First-principles data

- tungsten diffusing along a symmetric Σ3 (112)[1-10] tilt boundary in FCC iridium: r2SCAN (remark: this method missed its lab check) energy of the substitutional W above the most stable state of W there 0.00 eV, energy of the pair of substitutional W and a vacancy on Ir sites above the most stable state of W there 1.44 eV
- W diffusion along the coincidence interface of Rh(111) with Ta-terminated WC-type TaN(0001), near-coincidence 16:13 cell, rotated through 13.9°, TaN layer under 1.5% and 1.5% in-plane strain: r2SCAN (remark: this method missed its lab check; an idealized interface) energy of the substitutional W above the most stable state of W there 0.00 eV